AuCu4 [I4/mmm] was studied in MS0, where its calculated band-gap energy equals 0.00 eV.